{"compound": "orthorhombic LaSi", "space_group": "#63", "method": "r²SCAN", "avg. Bader charge (La) [e]": 1.22, "avg. Bader charge (Si) [e]": -1.22}
{"compound": "monoclinic C9H11BrN2O4", "space_group": "#4", "method": "r²SCAN+rVV10", "avg. Bader charge (C) [e]": 0.24, "avg. Bader charge (H) [e]": 0.25, "avg. Bader charge (O) [e]": -0.86, "avg. Bader charge (N) [e]": -0.39, "avg. Bader charge (Br) [e]": -0.71}
{"compound": "tetragonal AmRb2P4O12", "space_group": "#82", "method": "r²SCAN", "avg. Bader charge (Rb) [e]": 0.90, "avg. Bader charge (Am) [e]": 1.70, "avg. Bader charge (P) [e]": 3.85, "avg. Bader charge (O) [e]": -1.57}
{"compound": "orthorhombic Sn6PbCe2La", "space_group": "#65", "method": "r²SCAN", "avg. Bader charge (La) [e]": 1.33, "avg. Bader charge (Ce) [e]": 1.32, "avg. Bader charge (Pb) [e]": -0.37, "avg. Bader charge (Sn) [e]": -0.60}
{"compound": "rhombohedral Pd3Te2Se6", "space_group": "#148", "method": "r²SCAN", "avg. Bader charge (Pd) [e]": 0.11, "avg. Bader charge (Te) [e]": 0.23, "avg. Bader charge (Se) [e]": -0.13}
{"compound": "B2 CuSc", "space_group": "#221", "method": "r²SCAN", "avg. Bader charge (Sc) [e]": 1.49, "avg. Bader charge (Cu) [e]": -1.49}
{"compound": "tetragonal CuCa2O2Cl2", "space_group": "#139", "method": "r²SCAN+U", "avg. Bader charge (Ca) [e]": 1.60, "avg. Bader charge (Cu) [e]": 1.11, "avg. Bader charge (O) [e]": -1.34, "avg. Bader charge (Cl) [e]": -0.82}
{"compound": "orthorhombic PdIrSi", "space_group": "#62", "method": "r²SCAN", "avg. Bader charge (Ir) [e]": -1.39, "avg. Bader charge (Pd) [e]": -0.12, "avg. Bader charge (Si) [e]": 1.51}
{"compound": "hexagonal Al3RhZr3Si2", "space_group": "#189", "method": "r²SCAN", "avg. Bader charge (Zr) [e]": 1.40, "avg. Bader charge (Rh) [e]": -3.59, "avg. Bader charge (Al) [e]": 1.46, "avg. Bader charge (Si) [e]": -2.50}
{"compound": "hexagonal Ga2Cu3La", "space_group": "#194", "method": "r²SCAN", "avg. Bader charge (La) [e]": 1.45, "avg. Bader charge (Cu) [e]": -0.29, "avg. Bader charge (Ga) [e]": -0.29}
{"compound": "YMg2Si2", "space_group": "I4/mmm", "method": "r²SCAN", "avg. Bader charge (Y) [e]": 1.60, "avg. Bader charge (Mg) [e]": 1.52, "avg. Bader charge (Si) [e]": -2.31}
{"compound": "rhombohedral AuPt8Y3", "space_group": "#160", "method": "r²SCAN", "avg. Bader charge (Y) [e]": 1.84, "avg. Bader charge (Pt) [e]": -0.64, "avg. Bader charge (Au) [e]": -0.37}
{"compound": "orthorhombic MnBa2S4", "space_group": "#62", "method": "r²SCAN+rVV10", "avg. Bader charge (Ba) [e]": 1.51, "avg. Bader charge (Mn) [e]": 1.18, "avg. Bader charge (S) [e]": -1.05}
{"compound": "Ba3ScIr2O9", "space_group": "P-3m1", "method": "r²SCAN", "avg. Bader charge (Ba) [e]": 1.59, "avg. Bader charge (Sc) [e]": 2.07, "avg. Bader charge (Ir) [e]": 1.90, "avg. Bader charge (O) [e]": -1.18}
{"compound": "monoclinic CrBi2S4", "space_group": "#12", "method": "r²SCAN", "avg. Bader charge (Bi) [e]": 1.33, "avg. Bader charge (Cr) [e]": 1.26, "avg. Bader charge (S) [e]": -0.98}
{"compound": "LaIr2Al10", "space_group": "Cmcm", "method": "r²SCAN", "avg. Bader charge (La) [e]": 1.27, "avg. Bader charge (Ir) [e]": -5.37, "avg. Bader charge (Al) [e]": 0.95}
{"compound": "cubic Al3Fe2Y3O12", "space_group": "#230", "method": "r²SCAN+U", "avg. Bader charge (Y) [e]": 2.27, "avg. Bader charge (Fe) [e]": 1.97, "avg. Bader charge (Al) [e]": 2.55, "avg. Bader charge (O) [e]": -1.53}
{"compound": "tetragonal Pd3RuLa2Ge4", "space_group": "#115", "method": "r²SCAN", "avg. Bader charge (La) [e]": 1.61, "avg. Bader charge (Ru) [e]": -0.51, "avg. Bader charge (Pd) [e]": -0.79, "avg. Bader charge (Ge) [e]": -0.08}
{"compound": "orthorhombic Au2PdLa3", "space_group": "#65", "method": "r²SCAN", "avg. Bader charge (La) [e]": 1.45, "avg. Bader charge (Pd) [e]": -1.44, "avg. Bader charge (Au) [e]": -1.46}
{"compound": "hexagonal MoFeN2", "space_group": "#194", "method": "r²SCAN", "avg. Bader charge (Fe) [e]": 1.26, "avg. Bader charge (Mo) [e]": 1.66, "avg. Bader charge (N) [e]": -1.46}
{"compound": "monoclinic C10H24Cl2GeP2", "space_group": "#15", "method": "r²SCAN+rVV10", "avg. Bader charge (Ge) [e]": 0.75, "avg. Bader charge (C) [e]": -0.39, "avg. Bader charge (P) [e]": 1.71, "avg. Bader charge (H) [e]": 0.05, "avg. Bader charge (Cl) [e]": -0.71}
{"compound": "tetragonal Sn3Rh4MgY2", "space_group": "#115", "method": "r²SCAN", "avg. Bader charge (Y) [e]": 1.79, "avg. Bader charge (Mg) [e]": 1.54, "avg. Bader charge (Rh) [e]": -1.29, "avg. Bader charge (Sn) [e]": 0.02}
{"compound": "tetragonal Al5Cu4Fe", "space_group": "#123", "method": "r²SCAN", "avg. Bader charge (Fe) [e]": -2.23, "avg. Bader charge (Cu) [e]": -1.44, "avg. Bader charge (Al) [e]": 1.60}
{"compound": "H2SeO4", "space_group": "P212121", "method": "r²SCAN+rVV10", "avg. Bader charge (H) [e]": 0.67, "avg. Bader charge (Se) [e]": 2.97, "avg. Bader charge (O) [e]": -1.08}